Q: What does HSE give for C_N in hexagonal BN (at the measured lattice, charge 0, spin 1/2, about D3h symmetry, nucleus: B with 3 N at 1.45 Å, 3.32 Å from the atom with the most spin, mean of 2 alike) (remark: in a test radical the isotropic part was over 25% off the all-electron value)?
A: The principal ¹¹B hyperfine value (smallest in size) is -0.27 MHz, the principal ¹¹B hyperfine value (middle in size) is -0.27 MHz, the principal ¹¹B hyperfine value (largest in size) is 1.45 MHz and the core-polarization part of the isotropic ¹¹B hyperfine coupling is 0.10 MHz.

Q: What does HSE give for B_Si-P_Si in β-Si₃N₄ (charge +1, spin 1/2, about C1 symmetry, nucleus: B with 4 N at 1.56 to 1.71 Å, part of the defect, 1.71 Å from the atom with the most spin) (remark: in a test radical the isotropic part was over 25% off the all-electron value)?
A: The principal ¹¹B hyperfine value (smallest in size) is -11.1 MHz, the principal ¹¹B hyperfine value (middle in size) is -16.0 MHz, the principal ¹¹B hyperfine value (largest in size) is -16.8 MHz and the core-polarization part of the isotropic ¹¹B hyperfine coupling is 1.63 MHz.